Calculated properties

BiScSe in P4/nmm by r2SCAN+rVV10 → incompressibility 55 GPa